1. tetragonal Mg5Ag2In (space group I4/mcm): DFT-r2SCAN electrons per atom (filled shells, Ag 4d) 9.9, band centre from the Fermi level (filled shells, Ag 4d) -5.58 eV, electrons per atom (filled shells, In 5s) 1.7, band centre from the Fermi level (filled shells, In 5s) -5.83 eV, electrons per atom (filled shells, In 5p) 3.7, band centre from the Fermi level (filled shells, In 5p) -2.49 eV
2. beta-GaO(OH) (space group Pmn21): DFT-r2SCAN mean Bader basin volume (Ga) 7.1 Å³, mean Bader basin volume (O) 11.6 Å³, mean Bader basin volume (H) 1.2 Å³